Calculated properties

V4W4Mo3 (space group C2/m) by DFT (r2SCAN) → reflectance at 450 nm 56 %, reflectance at 550 nm 56 %, reflectance at 633 nm 58 %, reflectance at 650 nm 59 %
SnY3C (space group No. 221) by DFT (r2SCAN) → shear modulus G 67.7 GPa, Young's modulus 161 GPa, Poisson's ratio 0.19, ρ 5.66 g/cm3, bulk modulus −V(∂P/∂V) 86.9 GPa, universal elastic anisotropy index 0.05